With TASK, we obtain for MgCdS$_{2}$ (R$\bar{3}$m) ((0001)-plane biaxial strain: -1.5%) a hole conductivity effective mass (directional harmonic mean) of 0.736 m0.